Simulation summary

compound; symmetry; case; method; remark; result
ScGeO; -; (100) film, about 7 Å thick (on the ordered crystal's own axes), with Bi for the outermost Sc; HISS; -; D(E) averaged from about 0.2 eV below to about 0.2 eV above EF 0.170 states/eV per atom
BaCuBiSe3; P-1; point defect Co_Cu, 1 in 6; GGA-PBEsol; -; "calculated largest Eg near the Fermi energy 0.288 eV; calculated occupied-unoccupied gap 0.288 eV"
Mg2CoWO6; R3; -; r²SCAN; doubtful; "calculated largest Eg near the Fermi energy 1.439 eV; calculated occupied-unoccupied gap 1.439 eV"
Mg3La4Ge; P4/mmm; (110)-oriented surface, 11.1 Å film; HSE12s; -; D(E) averaged from about 0.2 eV below to about 0.2 eV above EF 0.711 states/eV per atom